S diffusion along the Σ5(210)[001] STGB in fcc Ag | RPBE (remark: the same calculation in r2SCAN missed its lab check; may depend on the cell's width) | sum of migration energy along [001] and any defect formation energy 0.49 eV | change in diffusion activation energy from bulk to boundary (direction of lowest activation energy) -0.47 eV | activation energy in the easiest direction minus the bulk value, plus the segregation energy -0.98 eV